DFT-r2SCAN run on WZn6 [Fm-3m] finished: bulk elastic modulus = 115 GPa
DFT-r2SCAN run on Ce2ZrSe5 [Pnma] finished: ΔH_f = -2.01 eV atom⁻¹
r2SCAN+U run on CaZn2MnF8 [I-4] finished: atomic volume = 12.1 Å³ per atom
DFT-HSE06 run on Bi2SeS2 [R-3m] finished: calculated minimum direct energy gap = 1.35 eV, calculated band-gap energy (incl. SOC) = 0.61 eV, calculated direct band gap with SOC = 0.61 eV
DFT-r2SCAN run on Ta4MnNi [I422] finished: hyperbolic bandwidth = 0.00 eV, ⟨ε_2^inter⟩ (800–2500 nm) = 53
r2SCAN+rVV10 shifted to the HSE06 gap run on K2PuBr4Cl2 [C2/m] finished: n_∞ = 1.83, clamped-ion dielectric permittivity ε(∞) = 3.37, real refractive index (589 nm) = 1.92, zero-frequency electronic birefringence Δn(0) = 0.078, birefringence at a wavelength of 589 nm = 0.126, lowest photon energy with direct absorption coefficient α_dir ≥ 1 μm⁻¹ = 2.37 eV
DFT-r2SCAN run on Sr2MgMoO6 [C2/m] finished: electron DOS mass m_de = 2.3 m_0, effective density of states in the conduction band at 300 K = 8.9e+19 cm^-3, energy offset of the second conduction band from the first = 0.52 eV, hole effective mass = 2.2 m_0, density of states effective mass of holes = 6.2 m_0, effective density of states in the valence band at 300 K = 3.9e+20 cm^-3
DFT-r2SCAN run on LaIrAl [Pnma] finished: stiffness coefficient c44 = 50.3 GPa, stiffness coefficient c55 = 31.7 GPa, stiffness coefficient c66 = 50.2 GPa
r2SCAN+rVV10 run on Rh2SeSBr2 [Cm] finished: energy above the convex hull = 18 meV atom⁻¹, E_coh = 3.97 eV atom⁻¹, crystal density = 6.02 g/cm3
DFT-r2SCAN run on Y2MoO4(SeO3)2 [P-1] finished: ΔH_f = -2.31 eV atom⁻¹
DFT-r2SCAN run on epsilon-VO(PO4) [Cc] finished: electron DOS mass m_de = 2.9 m_0, effective density of states in the conduction band at 300 K = 1.3e+20 cm^-3, energy offset of the second conduction band from the first = 0.08 eV, hole effective mass = 3.0 m_0, density of states effective mass of holes = 5.8 m_0, effective density of states in the valence band at 300 K = 3.5e+20 cm^-3
r2SCAN+U run on BaCrUO6 [C2] finished: J_s = 0.16 T
DFT-HSE06 run on KThO(AsO4) [C2/c] finished: calculated minimum direct energy gap = 4.56 eV, calculated band-gap energy (incl. SOC) = 4.43 eV, calculated direct band gap with SOC = 4.43 eV
DFT-r2SCAN run on Ag2TiF8 [P-3m1] (remark: elastically unstable) finished: crystal density = 4.51 g/cm3
r2SCAN+U run on NaSr3FeO6 [R-3c] finished: energy above the convex hull = 0.0 meV atom⁻¹, crystal density = 4.90 g/cm3
DFT-r2SCAN run on TbAgAs2 [Pnma] finished: unscreened plasma energy of the conduction electrons = 2.47 eV, minimum unscreened plasma energy over polarizations = 0.77 eV, lowest volume plasmon energy E_p = 15.24 eV, α_s (opaque sample) = 51 %, fraction of daylight transmitted by a 10-nm-thick film = 22 %, hyperbolic bandwidth = 0.00 eV